{"formula": "TeSe2", "case": "P substitutional on Se in a sheet, substituted fraction x = 1/24", "xc": "HSE06", "remark": "doubtful: it includes the strain energy of another functional's geometry", "substitution energy [eV]": 1.06}
{"formula": "LaNi4In6", "sg": "I-42m, #121", "xc": "HSE06", "theoretical band gap Eg [eV]": 0.00}
{"formula": "(001)-oriented Zr2N2O surface", "sg": "C2/m, #12", "case": "d_slab = 12.2 Å", "xc": "PBEsol", "surface energy per unit area [J/m^2]": 0.92}
{"formula": "Ti2GaC MAX phase", "sg": "P63/mmc", "case": "V substituting for Ti, 1 in 16", "xc": "r2SCAN+SOC", "substitution energy [eV]": 0.46}
{"formula": "SrHfV2O8", "sg": "P-3m1, #164", "case": "neutral vanadium self-interstitial, 36-atom host supercell", "xc": "MS-B86bl", "net μ_spin per cell [μB]": 5.001, "maximum local spin moment [μB]": 1.982}
{"formula": "CsGaO2", "sg": "C2/m, #12", "xc": "PBEsol", "average volume per atom [Å³/atom]": 14.5}
{"formula": "MgSnIn4Se8", "sg": "R3m", "case": "neutral In vacancy (4-fold site), 28-atom cell, from the pure elements", "xc": "HSE06", "remark": "doubtful: it includes the strain energy of another functional's geometry", "defect formation enthalpy ΔHf [eV]": 0.25}
{"formula": "PuOBr (plutonium oxybromide)", "sg": "P4/nmm, #129", "case": "(100) slab, d_slab = 4.0 Å", "xc": "optPBE-vdW", "remark": "doubtful: it includes the strain energy of another functional's geometry", "surface energy per unit area [J/m^2]": 0.52}
{"formula": "YZr11", "sg": "P6/mmm, #191", "case": "neutral Zr vacancy (next to 11 Zr), Zr-rich limit, 36-atom supercell", "xc": "r2SCAN+SOC", "remark": "doubtful: it includes the strain energy of another functional's geometry", "defect formation enthalpy ΔHf [eV]": 1.17}
{"formula": "TlOCl", "case": "I substituting for Cl in a sheet, 1 in 8", "xc": "PBEsol", "substitution energy [eV]": 0.38}
{"formula": "Ta3NbSe3S3", "sg": "Pm", "xc": "LDA", "theoretical band gap Eg [eV]": 0.00}
{"formula": "(110)-oriented Sc4PdAg3 surface", "sg": "P4/mmm, #123", "case": "d_slab = 4.7 Å", "xc": "HSE03", "remark": "doubtful: it includes the strain energy of another functional's geometry", "surface energy per unit area [J/m^2]": 1.18}
{"formula": "(010)-oriented MnCoAlB2 surface", "sg": "Amm2, #38", "case": "d_slab = 5.8 Å", "xc": "HSE06", "DOS within ~0.2 eV of EF [states/eV per atom]": 0.322}
{"formula": "Ti4RhAg", "sg": "P4/mmm", "xc": "SevenNet-0 (machine-learned potential)", "remark": "without LO-TO splitting", "top zone-centre optical mode [cm^-1]": 245}
{"formula": "RhCo", "sg": "I41/amd", "case": "(101) surface, 13.0 Å film", "xc": "BLYP", "net spin moment [μB per atom]": 0.99}
{"formula": "ScCoP", "sg": "Pnma, #62", "case": "neutral interstitial H atom, 24-atom host supercell, chemical potentials taken from the elemental phases", "xc": "HSE06", "remark": "doubtful: it includes the strain energy of another functional's geometry", "defect formation enthalpy ΔHf [eV]": 0.13}
{"formula": "Hf2TiRu", "sg": "P4/mmm, #123", "xc": "SevenNet-l3i5 (machine-learned potential)", "average volume per atom [Å³/atom]": 18.3}
{"formula": "IrO3", "sg": "R-3c", "case": "neutral O interstitial, 32-atom cell, O-rich", "xc": "LDA", "remark": "doubtful: it includes the strain energy of another functional's geometry", "defect formation enthalpy ΔHf [eV]": 1.53}
{"formula": "In2Ga6As5Sb3", "sg": "P3m1, #156", "case": "Sn substitutional on Sb (next to 1 Ga and 3 In), substituted fraction x = 1/9", "xc": "PBEsol", "theoretical electronic gap between occupied and empty levels [eV]": 0.000}
{"formula": "(101)-oriented PdAuAl4 surface", "sg": "P4/mmm, #123", "case": "d_slab = 10.3 Å", "xc": "TM", "DOS within ~0.2 eV of EF [states/eV per atom]": 0.393}
{"formula": "(010)-oriented Sc2Pt4AlGe surface", "sg": "Amm2, #38", "case": "d_slab = 5.3 Å", "xc": "HSE06", "theoretical band gap Eg [eV]": 0.00}
{"formula": "CoPtCu4", "sg": "P-3m1", "case": "(10-10) surface, 9.0 Å film", "xc": "r2SCAN", "surface energy per unit area [J/m^2]": 1.77}
{"formula": "(100)-oriented HgP2 surface", "sg": "Pna21, #33", "case": "d_slab = 9.8 Å", "xc": "LDA", "theoretical smallest valence-to-conduction band gap at the same k-point [eV]": 1.604}
{"formula": "(100)-oriented Mn4FeNi5 surface", "sg": "C2/m, #12", "case": "d_slab = 11.5 Å", "xc": "HSE06", "DOS within ~0.2 eV of EF [states/eV per atom]": 0.146, "spin polarization near EF [%]": 80.62, "maximum local spin moment [μB]": 4.211}
{"formula": "Rh3BSn", "sg": "I4/mcm", "case": "Ga substituting for Sn, 1 in 6", "xc": "r2SCAN+SOC", "substitution energy [eV]": -0.07}
{"formula": "Ir9FeSn8", "sg": "Cm", "case": "far pair", "xc": "PBEsol", "closest separation of the Fe atom pair [Å]": 5.192}
{"formula": "MoPt4", "sg": "I4/m, #87", "xc": "HSE06", "theoretical band gap Eg [eV]": 0.00}
{"formula": "Nb2W5C2N5", "sg": "P-6m2, #187", "case": "Zr substitutional on W (site 1 of 3), dopant: Zr, 6.67%", "xc": "HSE06", "DOS within ~0.4 eV of EF [states/eV per atom]": 0.228}
{"formula": "Ca2MgPt4Ge3", "sg": "C222, #21", "case": "Ni substitutional on Pt (site 2 of 3), substituted fraction x = 1/12", "xc": "r2SCAN", "lattice constant a [Å]": 5.934, "unit-cell edge length b [Å]": 5.890, "length of lattice vector c [Å]": 10.70, "average distance from the dopant site to its 4 nearest neighbors [Å]": 2.373, "per-atom volume change ΔV/V0 [%]": -1.065}
{"formula": "Sc6RuCo", "sg": "I4/mmm, #139", "case": "neutral Sc vacancy (4-fold site), 32-atom host supercell", "xc": "HISS", "remark": "doubtful", "net μ_spin per cell [μB]": 9.006}
{"formula": "La4YSc3O12", "sg": "P-1, #2", "xc": "r2SCAN", "remark": "doubtful: it includes the strain energy of another functional's geometry", "LaScO3–LaYO3 mixing energy (Pnma endmembers as reference) [meV per atom]": 12.14}
{"formula": "(100)-oriented YMoO3 surface", "sg": "Pnma, #62", "case": "d_slab = 11.8 Å", "xc": "r2SCAN", "remark": "not the ground state", "average nearest-neighbor distance ⟨dNN⟩ [Å]": 2.091, "film thickness measured between the outermost atomic centers [Å]": 10.38, "smallest interatomic separation [Å]": 1.978}